DFT results

Sc3ZnAlIn (No. 139) | DFT-PBEsol | longitudinal acoustic velocity (polycrystalline average) 5.341 km/s | polycrystalline transverse sound velocity 3.000 km/s | Debye characteristic temperature from elastic data 369.3 K
MnNi5P (P4/mmm) | DFT-PBEsol | stiffness matrix element C13 156.4 GPa | stiffness matrix element C33 308.7 GPa | stiffness matrix element C44 109.6 GPa | maximum spin magnetic moment on a single atom 3.322 μB | Poisson's ratio (Voigt–Reuss–Hill average) 0.304 | longitudinal acoustic velocity (polycrystalline average) 6.431 km/s